We ran r2SCAN-L on Au2Al3 (P-3m1) and found that its E_f is -0.3 eV per atom. When CdMg3S3Se (R3m) is calculated with HSE06 hybrid DFT, the E_f is -1.3 eV per atom. When HfVAl6 (P4/mmm) is calculated with r2SCAN+SOC, the E_f is -0.4 eV per atom. We ran r2SCAN meta-GGA on MgY2O4 (Cmce) and found that its E_f is -3.5 eV per atom. We ran optB88-vdW on Ba3AlO4F (I4/mcm) (remark: doubtful: it includes the strain energy of another functional's geometry) and found that its E_f is -3.4 eV per atom. We ran GGA-PBEsol on ordered Ba0.125Sr0.875Si2 (Pm) and found that its E_f is -0.4 eV per atom. We ran DFT-LDA on RbInS2 (I-4m2) and found that its E_f is -1.1 eV per atom. When Al5Si (Cmmm) is calculated with r2SCAN meta-GGA, the E_f is 0.1 eV per atom.